DFT results

MoSi2 in I4/mmm, H bound to the Mo vacancy, nearest neighbors of H: 1 Si
functional: r²SCAN+rVV10 on rescaled r²SCAN geometries
remark: not checked against measurements
interstitial H–vacancy binding energy without zero-point correction (positive = attractive): 0.66 eV
H–vacancy binding energy (relative to interstitial H, positive for attraction, with r2SCAN ZPE correction): 0.70 eV